Simulation summary

At the PBE level, a sheet of HfSn<sub>2</sub>S<sub>6</sub> (C2/m) (1 layer) shows an EA of 5.84 eV.
At the PBEsol level, a sheet of Hf<sub>2</sub>ZrSe<sub>6</sub> shows an EA of 5.10 eV.
At the LDA level, a sheet of MoSSe (P6<sub>3</sub>mc) (3 layers) (remark: doubtful) shows an EA of 3.90 eV.
At the PBEsol level, the (0001) surface of Si3As3N (P63/m) (7.7 Å film) shows an EA of 4.20 eV.
As measured, HfO2 (phase not stated) has an electron affinity of 2.7 eV. At the PBE level, the (001) baddeleyite-type hafnia surface (7.8 Å film) shows an EA of 3.12 eV.
According to r2SCAN+D4, a sheet of BiSbTe3 (R3m) (1 layer) (remark: doubtful) has an EA of 4.19 eV.
According to PBE+D3(BJ), a sheet of Sb<sub>2</sub>SeTe<sub>2</sub> (R3m) (3 layers) (remark: doubtful) has an EA of 4.08 eV.
As measured, TiO2 (rutile, P42/mnm) has an electron affinity of 3.9 eV (approximate). According to PW91, a (110)-oriented surface of rutile (titanium dioxide) (9.6 Å film) has an EA of 5.80 eV.
According to r2SCAN+rVV10, a sheet of 3R-tungsten disulfide (1 layer) has an EA of 3.98 eV.
As measured, Na3Sb (P63/mmc) has an electron affinity of 2.1 eV. At the r2SCAN level, the (0001) hexagonal sodium antimonide surface (P6<sub>3</sub>/mmc) (14.3 Å film) shows an EA of 1.86 eV.
At the PBE+D3(BJ) level, a sheet of ordered SnS<sub>0.5</sub>Se<sub>1.5</sub> (Pm) (1 layer) (remark: doubtful) shows an EA of 5.30 eV.
At the PBEsol level, the (0001) surface of ScInO3 (R-3) (9.6 Å film) shows an EA of 3.55 eV.
At the rev-vdW-DF2 level, a sheet of CrAsBr (P3m1) (1 layer) (remark: doubtful) shows an EA of 5.01 eV.
At the PBEsol level, the (11-20) ordered Ga<sub>0.5</sub>Sc<sub>0.5</sub>N surface (R3m) (6.6 Å film) shows an EA of 2.62 eV.
According to PW91, the (100) surface of Cs2Se3 (Cmc21) (16.2 Å film) has an EA of 3.58 eV.
At the optB88-vdW level, the (100) orthorhombic zinc germanium nitride surface (5.5 Å film) shows an EA of 4.45 eV.